K2Au3 (No. 71), (100)-oriented surface, film thickness 9.7 Å | optB86b-vdW (remark: doubtful: it includes the strain energy of another functional's geometry) | γ_surf: 0.50 J/m²
Ga5N2P2As (No. 160), (11-20)-oriented surface, film thickness 3.6 Å | PET-OMAD-S (machine-learned potential) | γ_surf: 0.40 J/m²
W3Mo (R-3m), (0001) surface, 5.5 Å film | r2SCAN (remark: doubtful: it includes the strain energy of another functional's geometry) | γ_surf: 3.67 J/m²
Sc2O3 (R-3c), (0001) surface, 4.7 Å film | rigid-ion Morse (force field) | γ_surf: 1.83 J/m²
rutile TiO2 (No. 136), (110)-oriented surface, film thickness 16.2 Å | PET-OMat-S (machine-learned potential) | γ_surf: 0.53 J/m² [observed: TiO2 (rutile, P42/mnm): mean surface energy = 2.2 J/m² (anhydrous surface)]
CoNiGe2Si2 (No. 166), (11-20)-oriented surface, film thickness 3.9 Å | PBE (remark: doubtful: it includes the strain energy of another functional's geometry) | γ_surf: 1.13 J/m²
CoNiSi4 (No. 59), (100)-oriented surface, film thickness 7.5 Å | LDA (remark: doubtful: it includes the strain energy of another functional's geometry) | γ_surf: 1.88 J/m²
MoPt2-type VPt2, (010)-oriented surface, film thickness 5.7 Å | MEAM (force field) | γ_surf: 2.70 J/m²